DFT results

* monoclinic Ba2BiTaO6: HSE minimum first-shell coordination distance d_min of Ba 2.686 angstrom, maximum distance from Ba to its first-shell neighbors 2.818 angstrom